HSE06+D3(BJ) predicts that Te4As3PSe2 in Cm has a calculated smallest valence-to-conduction band gap at the same k-point of 0.612 eV and a harmonic average of the effective mass of holes over crystal directions of 0.200 mₑ.
SevenNet-0 (machine-learned potential) gives Pb3Cd2Se5 in R-3m (+2% uniaxial strain along [11-20]) a mean atomic volume of 28 Å^3/atom.
DFT (r2SCAN) predicts that In3GaPAs3 in P3m1 (+0.75% biaxial strain in the (0001) plane) has a mean atomic volume of 27 Å^3/atom.
hybrid DFT (HSE06) predicts that ZnNi4O8 in R-3m has a highest spin moment of any atom of 1.705 Bohr magnetons.